In the lab, K2O (Fm-3m) shows a formation enthalpy of -363 kJ/mol (cubic). r2SCAN+D3 predicts that antifluorite K2O [Fm-3m] has a ΔH$_{f}$ of -1.24 eV atom⁻¹.

r2SCANh gives CsSbSe2 [P21/c] a ΔH$_{f}$ of -0.86 eV atom⁻¹.

r2SCAN+D3 gives ilmenite-type NaBiO$_{3}$ a ΔH$_{f}$ of -1.32 eV atom⁻¹.

vdW-DF-cx gives AlTi$_{4}$N$_{3}$ [P6$_{3}$/mmc] a ΔH$_{f}$ of -1.66 eV atom⁻¹.

When Na2B8O13 (P21/c) is measured, the formation enthalpy is -1413.2 kcal/mol, or -2.6645 eV/atom (298 K). HSEsol predicts that Na2B8O13 [P21/c] has a ΔH$_{f}$ of -2.55 eV atom⁻¹.

vdW-DF-cx gives delafossite CuInO$_{2}$ a ΔH$_{f}$ of -1.19 eV atom⁻¹.

r²SCAN gives K$_{3}$Ta$_{2}$AsS$_{11}$ [Cc] a ΔH$_{f}$ of -0.98 eV atom⁻¹.

BEEF-vdW predicts that PdSe [P4$_{2}$/mbc] has a ΔH$_{f}$ of -0.30 eV atom⁻¹.